r2SCAN+rVV10 run on a free-standing (111) film of 5 cation layers cut from cubic (Fm-3m) ZrO2, with 4 H2O taken up on each face per 45 Å² cell (remark: not checked against measurements; the film left that phase as it relaxed, and what it became depends on the search; sensitive to the arrangement of H; the k-mesh can miss a band edge) finished: ionisation energy (mean of both faces) = 6.01 eV, electron affinity (mean of both faces) = 1.25 eV, calculated band gap (counting any surface states) = 4.76 eV
one-shot HSE06 on r2SCAN+rVV10 orbitals and geometries run on free-standing (010) slab of polar orthorhombic (Pca21) Hf₀.₅Zr₀.₅O₂ with 5 cation layers, bare faces, alternately stacked Hf and Zr planes, polar direction parallel to c (remark: not checked against measurements; the k-mesh can miss a band edge) finished: ionisation energy (face with the higher vacuum level) = 8.21 eV, ionisation energy (face with the lower vacuum level) = 7.90 eV, electron affinity (face with the higher vacuum level) = 3.10 eV, electron affinity (face with the lower vacuum level) = 2.79 eV, calculated band gap (counting any surface states) = 5.11 eV
r2SCAN+rVV10 run on free-standing (011) slab of polar orthorhombic (Pca21) HfO₂ with 8 cation layers, P ∥ c, 3 HF(ads) per face, 37 Å² cell (remark: not checked against measurements; sensitive to the arrangement of H; the k-mesh can miss a band edge) finished: ionisation energy (polarization's positive face) = 6.02 eV, ionisation energy (polarization's negative face) = 7.78 eV, electron affinity (polarization's positive face) = 2.56 eV, electron affinity (polarization's negative face) = 4.32 eV, calculated band gap (counting any surface states) = 3.46 eV
r2SCAN+rVV10 run on a free-standing (001) film of 6 cation layers cut from anatase (I41/amd) TiO2, 2×2 cell, with 1 H2O taken up on each face per 57 Å² cell (remark: not checked against measurements; sensitive to the arrangement of H; the k-mesh can miss a band edge) finished: ionisation energy (mean of both faces) = 6.99 eV, electron affinity (mean of both faces) = 4.47 eV, calculated band gap (counting any surface states) = 2.52 eV